First-principles data

Calculations on an O vacancy near the interface of Si4O5N2 on Si(001) (0.8 Å into the amorphous Si4O5N2 from interface 1, total charge 0, reaction: among the atoms of Si-Si + HF, a step that breaks F-H and forms Si-F and Si-H) with r2SCAN + harmonic transition-state theory (remark: one path at one site in one model; a more direct path may be much lower; an end point may not be fully relaxed; may include a change elsewhere in the stack; more than one step, with one saddle converged; the path dips below its end; the products have a lower arrangement; only H's modes are counted; no tunnelling; not checked against measurements) yield a KIE (k_H/k_D) of the reverse reaction at 125 °C of 1.2 and a KIE (k_H/k_D) of the reverse reaction at 400 °C of 1.3. With r2SCAN + harmonic transition-state theory, we obtain for a Ge dangling bond (backed by two Si and one Ge) near the interface of SiO2 on relaxed Si0.25Ge0.75(001) (0.9 Å into the Si0.25Ge0.75 from interface 1, total charge 0, reaction: Ge-H → H in one of that atom's back bonds) (remark: one path at one site in one model; the products have a lower arrangement; only H's modes are counted, with one too many at the saddle; no tunnelling; the same calculation in HSE06 missed its lab check) a KIE (k_H/k_D) of the reverse reaction at 125 °C of 1.0 and a KIE (k_H/k_D) of the reverse reaction at 400 °C of 1.0. Calculations on missing O atom near the interface of amorphous Al2O3 with amorphous SiO2 (0.9 Å into the amorphous SiO2 from interface 1, total charge 0, reaction: Si-Si + a free H atom → Si• + H-Si, or a bridge of H) with r2SCAN + harmonic transition-state theory (remark: one path at one site in one model; only H's modes are counted; no tunnelling; not checked against measurements) yield a KIE (k_H/k_D) of the reverse reaction at 125 °C of 3.9 and a KIE (k_H/k_D) of the reverse reaction at 400 °C of 2.2. With r2SCAN + harmonic transition-state theory, we obtain for an O dangling bond (backed by one Si) near the interface of SiO2 on the polar faces of 4H-SiC (3.3 Å into the amorphous SiO2 from interface 1, the Si face, (0001), of 4H-SiC against SiO2, total charge +1, reaction: among the atoms of O-H + H on an anion, a step that breaks Si-C, O-H and O-H and forms C-H and O-H) (remark: one path at one site in one model; a more direct path may be much lower; an end point may not be fully relaxed; more than one step, with one saddle converged; the path dips below its end; only H's modes are counted; no tunnelling; the same calculation in HSE06 missed its lab check) a KIE (k_H/k_D) of the reverse reaction at 125 °C of 4.3 and a KIE (k_H/k_D) of the reverse reaction at 400 °C of 2.5. With r2SCAN + harmonic transition-state theory, we obtain for a Ga DB backed by three As atoms near the GaAs(110)/HfO2 interface (1.0 Å into the GaAs from interface 2, the lower (110) face of GaAs against HfO2, total charge 0, reaction: Ga• + H2O → Ga-OH + H) (remark: one path at one site in one model; the released atom ends up bonded, not free; only H's modes are counted; no tunnelling; not checked against measurements) a KIE (k_H/k_D) of the reverse reaction at 125 °C of 2.3 and a KIE (k_H/k_D) of the reverse reaction at 400 °C of 1.8.